DFT results

crystal, functional, remark, energy per atom to add monolayer 1 from the unstrained bulk metal (negative if it wets) [eV], energy per atom to add monolayer 2 from the unstrained bulk metal [eV], "change in surface energy from the first monolayer, against the bulk metal [J/m²]", binding energy per atom of the first monolayer against free atoms (positive if bound) [eV]
pseudomorphic Mg on bare cubic TaN(100), RPBE, "the same calculation in r2SCAN+rVV10 missed its lab check on wetting; depends on the slab's thickness, as the crystal is unstable; includes a change of the substrate itself; a soft, vacancy-free slab, unlike the real crystal", -0.25, 0.22, -0.42, 1.59